Compound & Symmetry & System & Method & Result \\
\hline
RbTlSnF$_{6}$ & P3m1 & (11-20) face, slab thickness = 12.4 Å & hybrid DFT (HSE06) & theoretical E$_{gap}$ 6.20 eV \\
MgZn3S3Se & Cm & (010) surface, 5.8 Å film & DFT (PBEsol) & theoretical minimum vertical band gap 2.702 eV \\
InGa$_{2}$AlAs$_{4}$ & P3m1 & neutral arsenic on the gallium site (AsGa) (site 2 of 2), pure-element reservoirs, 32-atom supercell & PET-OMat-S (machine-learned potential) & ΔE$_{f}$ 1.64 eV \\
Ba2Ag2CS & P-6m2 & - & DFT (PBEsol) & lattice parameter a 4.264 angstrom; lattice parameter c 8.815 angstrom \\
InGaS$_{3}$ & Cm & - & PBE+D3 & CBM effective mass 0.21 m0 \\
antimony phosphate & P2$_{1}$/m & two-dimensional structure, thickness 1 layer & PBE+D4 & electron affinity 2.63 eV \\
Ta$_{4}$WC$_{5}$ & Immm & - & WC & near-Fermi-level density of states (DOS, window half-width ≈ 0.4 eV) 0.356 states/eV per atom \\
NaAg$_{3}$Li$_{4}$Se$_{4}$ & P-43m & - & DFT (PBE) & hole effective mass m$_{h}$* harmonically averaged over directions 0.304 m0; modulus of rigidity (Hill average) 15.32 GPa; Young's modulus (Voigt–Reuss–Hill average) 40.84 GPa; highest Γ-point phonon frequency of the simulation cell 298.6 cm⁻¹; excess enthalpy over a mechanical mixture of F-43m NaLiSe and F-43m AgLiSe 5.606 meV/atom \\